First-principles data

A neutral H interstitial in SiGe in R3 (48-atom cell) was studied in GFN1-xTB (tight binding), where its computed largest spacing between adjacent energy levels near the Fermi level equals 0.283 eV and its computed gap between the highest occupied and lowest unoccupied levels equals 0.000 eV. When Si0.5Ge0.5 (alloy, amorphous) is measured, the optical gap is 1.45 eV (film, hydrogenated a-Si,Ge:H, about 50 at.% Ge, glow discharge, Tauc plot). SrIrZn2 in R-3m, #166 was studied in SevenNet-0 (machine-learned potential), where its enthalpy of formation equals -0.3 eV atom⁻¹. Within r²SCAN+rVV10, the (11-20) facet of Mo2CoNiSi2 in R3m, #160 (film thickness 5.8 Å) is found to have a density of states N(E) averaged over approximately EF ± 0.2 eV of 0.838 states/eV per atom. Substitutional iron on the nickel site in NiAgCu2 in P4/mmm, #123 (substitution level 1/8) was studied in r²SCAN, where its unit-cell parameter a equals 2.706 angstrom, its unit-cell edge length c equals 6.945 angstrom, its doped-site bond distance d_avg, averaged over the 12 nearest neighbours equals 2.550 angstrom and its relative variation of the volume per atom equals 0.738 %. Within HSE06+D3(BJ), an isolated sheet of niobium(IV) telluride (NbTe2) in P-6m2, #187 (1 monolayer) is found to have an electron work function of 5.2 eV. Au4InBiSb2 in I4/mmm, #139 was studied in mBEEF, where its density of states N(E) averaged over approximately EF ± 0.4 eV equals 0.450 states/eV per atom. A neutral iodine-site vacancy in ruthenium triiodide (RuI3) in P-31m, #162 (24-atom supercell, I-rich conditions) was studied in r²SCAN+D3(BJ) (remark: doubtful: the reference from which the result counts may be unsound), where its energy of formation equals 2.1 eV. Within PET-MAD-S 1.6 (machine-learned potential), MgHg4STeSe3 in Pm, #6 is found to have a mean atomic volume of 30 Å^3/atom. Within mBEEF, neutral vanadium on the tungsten site in Ta2V3W in R-3m, #166 (supercell size: 24 atoms, reference: pure elements) (remark: doubtful: it includes the strain energy of another functional's geometry) is found to have an energy of formation of 0.4 eV. Ga substituting for Ge in Hf3Zr2Ge3 in P63/mcm (1 in 12) was studied in PET-OMat-S (machine-learned potential), where its substitution energy E_sub equals 0.6 eV. ordered ZnS0.2Se0.8 in I-4, #82 was studied in PET-MAD-S 1.6 (machine-learned potential), where its bulk elastic modulus equals 63 GPa. A neutral O interstitial in La2CdZnAs2O2 in P-4m2 (32-atom cell) was studied in r²SCANh+SOC, where its computed largest spacing between adjacent energy levels near the Fermi level equals 1.913 eV and its computed gap between the highest occupied and lowest unoccupied levels equals 1.913 eV. Within vdW-DF, the (110) facet of IrCoCuAl in F-43m, #216 (film thickness 8.2 Å) is found to have an electron work function of 4.7 eV. The (100) surface of Hf2PdGe2 in P4/mbm (6.5 Å film) was studied in HSE06 (remark: doubtful: it includes the strain energy of another functional's geometry), where its surface energy γ equals 1.9 J m-2. The (110) facet of Cs2AgIrCl6 in Fm-3m, #225 (film thickness 14.2 Å) was studied in PBEsol, where its surface energy γ equals 0.3 J m-2. Within r²SCAN, neutral bismuth on the sodium site in CsNa2Bi in R-3m, #166 (supercell size: 32 atoms, reference: pure elements) is found to have an energy of formation of 0.9 eV.